Simulation summary

The reaction O-H* + O-SiI3* → (O)2SiI2* + HI (later ligand exchange; following O-H* + SiI4 → O-SiI3* + HI; the grafted Si is bonded to one O of the surface) on a-SiO2 surface, OH coverage 4.1 nm⁻² (1.45 nm² slab cell) was studied in RPBE//r²SCAN+rVV10 (remark: r2SCAN+rVV10 missed its lab check on barriers; one patch of a glass that a learned potential made), where its activation energy equals 1.45 eV and its ΔE‡_rev (adsorbed products) equals 1.13 eV.